Cd5Zn2STe6 in Cm / PET-OMat-S+D3(BJ) (machine-learned potential) / lowest zone-center optical phonon frequency (negative if imaginary) 26.74 cm-1
FePb4 in P4/mcc / MS1 / net magnetization 0.51 μ_B/atom
SrMg2O3 in Immm, on the lattice of BaMg2O3 / SCAN0 / calculated band-gap energy 5.65 eV
Cd3Hg2Se2Te3 in Cm / PBEsol (remark: doubtful: it relaxed to a cell whose proportions differ from the given one's by over 8%) / lowest zone-center optical phonon frequency (negative if imaginary) 17.51 cm-1
MgLaFe2Sb2 in P-3m1 / MS0 / net magnetization 0.74 μ_B/atom
C6H6In2F2O4 in P-1 / HSE06+D3 / me* 0.99 mₑ
CuWS4 in P2/c, at 4 GPa / optB88-vdW / electronic density of states near the Fermi level (within about 0.4 eV) 0.485 states/eV per atom
Mg4Pt2GaGe in P-6m2 / mBEEF / V/N 17.4 Å³ per atom
KTlO in C2/m, -2.4% uniaxial strain along [010] / mBJ / me* 0.49 mₑ
LuTl3 in Pm-3m / PBEsol (remark: doubtful) / electronic density of states near the Fermi level (within about 0.2 eV) 0.458 states/eV per atom
RhAsS in Pmn21 / r2SCAN / density 6.906 g/cm3 / mean nearest-neighbour distance 2.338 Å / lattice constant a 3.661 Å / unit-cell parameter b 4.741 Å / lattice constant c 5.815 Å / average distance from the Rh site to its 6 nearest neighbors 2.422 Å; vs measured: RhAsS (pyrite-type derivative): density 7.22 g/cm³ (298 K, X-ray density)
Ba3GeSe4 in P4/mmm / HSE06 / density 4.970 g/cm3 / mean nearest-neighbour distance 3.072 Å / lattice constant a 4.568 Å / lattice constant c 12.82 Å / average distance from the Se site to its 6 nearest neighbors 3.222 Å